| crystal | space group | method | remark | top zone-centre optical mode [cm^-1] |
|---|---|---|---|---|
| Na3LaO3 | Pm-3m | DFT (PBEsol) | without LO-TO splitting | 348 |